Computed values

| Formula | Symmetry | Method | Vibrational free energy (50 K) [meV/atom] | Vibrational free energy (100 K) [meV/atom] | Vibrational free energy (200 K) [meV/atom] | Vibrational free energy (298 K) [meV/atom] | Vibrational free energy (600 K) [meV/atom] | Vibrational free energy (1000 K) [meV/atom] |
|---|---|---|---|---|---|---|---|---|
| ruthenium silicide (RuSi) | C2/m, no. 12 | r²SCAN | 45 | 44 | 33 | 12 | -92 | -288 |
| stannite-type Cu2ZnSiTe4 | - | r2SCAN+rVV10 | 27 | 21 | -2 | -37 | -186 | -444 |
| C4H10CdCl4F6N2 | C2/c | r2SCAN+rVV10 | 174 | 172 | 161 | 145 | 71 | -67 |
| Mg2FeNbO6 | R3 | r2SCAN+U | 71 | 70 | 64 | 51 | -25 | -181 |